Simulation summary

CaPtFeSi2 in I-4m2 by PET-OMat-S (machine-learned potential) -> shear modulus (Hill average) 73.56 GPa, Young's modulus (Hill average) 184.4 GPa, elastic constant C11 222.1 GPa, elastic constant C12 80.16 GPa, elastic constant C13 81.13 GPa, elastic constant C33 194.1 GPa
CsKOsO4 in I-4 by PBEsol -> shear modulus (Hill average) 4.01 GPa, Young's modulus (Hill average) 11.09 GPa, elastic constant C11 27.28 GPa, elastic constant C12 11.75 GPa, elastic constant C13 11.44 GPa
Cs3Ga3SbAs2H3 in R3 by PBEsol -> shear modulus (Hill average) 19.87 GPa, Young's modulus (Hill average) 49.20 GPa, highest zone-centre vibration of the computed cell 1604 cm⁻¹, energy of mixing from CsGaSbH and CsGaAsH in the P3m1 structure 1.147 meV/atom, Poisson's ratio (Hill average) 0.238, longitudinal speed of sound in a polycrystal 3.433 km/s
LiAgCaPbBr6 in R3 by PBEsol -> shear modulus (Hill average) 7.45 GPa, Young's modulus (Hill average) 20.46 GPa, elastic constant C11 36.62 GPa, elastic constant C12 22.94 GPa, elastic constant C13 22.05 GPa, elastic constant C33 34.86 GPa
CsKLi2Te2 in P4mm by PET-OMat-S (machine-learned potential) -> shear modulus (Hill average) 8.09 GPa, Young's modulus (Hill average) 20.29 GPa, elastic constant C11 32.14 GPa, elastic constant C12 7.00 GPa, elastic constant C13 9.94 GPa, elastic constant C33 14.08 GPa
Ca3Al2Se6 in R3 by PET-OMAD-S (machine-learned potential) -> shear modulus (Hill average) 11.20 GPa, Young's modulus (Hill average) 28.52 GPa, elastic constant C11 36.33 GPa, elastic constant C12 14.39 GPa, elastic constant C13 10.89 GPa, elastic constant C33 44.01 GPa
LiSr2AuO4 in P4/mmm by PBEsol -> shear modulus (Hill average) 50.78 GPa, Young's modulus (Hill average) 129.7 GPa, elastic constant C11 241.6 GPa, elastic constant C12 57.43 GPa, elastic constant C13 33.21 GPa
LaInTe2 in Amm2 by PBEsol -> shear modulus (Hill average) 31.60 GPa, Young's modulus (Hill average) 79.09 GPa, Poisson's ratio (Hill average) 0.251, longitudinal speed of sound in a polycrystal 3.678 km/s, transverse speed of sound in a polycrystal 2.119 km/s, elastic Debye temperature 225.4 K
Ga4PAs2Sb in I-4 by PET-OMAD-S (machine-learned potential) -> shear modulus (Hill average) 38.48 GPa, Young's modulus (Hill average) 95.77 GPa, elastic constant C11 97.90 GPa, elastic constant C12 45.34 GPa, elastic constant C13 44.58 GPa, elastic constant C33 97.17 GPa
AgAuZnGeTe4 in I-4 by PBEsol -> shear modulus (Hill average) 18.46 GPa, Young's modulus (Hill average) 49.51 GPa, elastic constant C11 68.34 GPa, elastic constant C12 44.52 GPa, elastic constant C13 44.32 GPa, elastic constant C33 64.20 GPa
Na2BaSrP2 in P-4m2 by PET-OMAD-S (machine-learned potential) -> shear modulus (Hill average) 9.68 GPa, Young's modulus (Hill average) 26.30 GPa, elastic constant C11 43.25 GPa, elastic constant C12 28.86 GPa, elastic constant C13 19.48 GPa, elastic constant C33 57.14 GPa
VMoSi2 in Pmm2 by PET-MAD-S 1.6 (machine-learned potential) (remark: doubtful: it relaxed to a cell whose proportions differ from the given one's by over 8%) -> shear modulus (Hill average) 72.96 GPa, Young's modulus (Hill average) 193.3 GPa, Poisson's ratio (Hill average) 0.325, longitudinal speed of sound in a polycrystal 6.749 km/s, transverse speed of sound in a polycrystal 3.436 km/s, elastic Debye temperature 479.8 K
Sr2MnZnO2S2 in Cm by PET-OMat-S (machine-learned potential) -> shear modulus (Hill average) 27.51 GPa, Young's modulus (Hill average) 71.61 GPa, Poisson's ratio (Hill average) 0.301, longitudinal speed of sound in a polycrystal 4.918 km/s, transverse speed of sound in a polycrystal 2.623 km/s, elastic Debye temperature 319.7 K
NaGeSb in R3m by LDA -> shear modulus (Hill average) 17.51 GPa, Young's modulus (Hill average) 44.53 GPa, elastic constant C11 72.73 GPa, elastic constant C12 19.75 GPa, elastic constant C13 20.43 GPa, elastic constant C33 38.66 GPa
CdSn4Se5 in I4/m by SevenNet-l3i5 (machine-learned potential) -> shear modulus (Hill average) 20.68 GPa, Young's modulus (Hill average) 54.34 GPa, Poisson's ratio (Hill average) 0.314, longitudinal speed of sound in a polycrystal 3.547 km/s, transverse speed of sound in a polycrystal 1.848 km/s, elastic Debye temperature 205.4 K
PdIrGe in P6_3mc by PET-OMat-S (machine-learned potential) -> shear modulus (Hill average) 46.56 GPa, Young's modulus (Hill average) 128.0 GPa, elastic constant C11 288.9 GPa, elastic constant C12 191.9 GPa, elastic constant C13 134.7 GPa, elastic constant C33 159.6 GPa